Calculated properties

With HSE06+D3, we obtain for Mg₈In₇SbSe₁₆S₄ in #156 a bandgap calculated with spin–orbit coupling (SOC) of 0.92 eV, a crystal density of 4.83 g/cm³ and a decomposition energy ΔEd (compound minus competing phases) of 83 meV atom⁻¹. With r2SCAN+rVV10, we obtain for Y4AgTe in Pnma a ΔHf of -0.61 eV per atom. Calculations on a (134̄1) slab of CuSn₁₅Te₁₆ in #160 with r2SCAN+rVV10 yield a surface energy σ of 0.40 J/m2. Calculations on the (021) surface of Na3BiO4 in P2/c with r2SCAN yield a surface energy σ of 0.77 J/m2. With r2SCAN, we obtain for SrNiAl₂ in #63 a G-modulus of 40 GPa and a Young's modulus (Y) of 99 GPa. With r2SCAN+rVV10, we obtain for the (001) surface of Sc5Ge4 in Pnma (remark: perhaps lowered by a distortion) a surface energy σ of 1.53 J/m2. With RPBE, we obtain for the (11-21) surface of 1T-GeTe2 in P-3m1 a H adsorption energy (RPBE) of 0.20 eV. Calculations on a (001) slab of SrRuB in #129 with the study of adsorption in HSE06+D4 (starting from r2SCAN's structures) yield an energy of adsorption of hydrogen from D4-corrected HSE06 of -0.52 eV.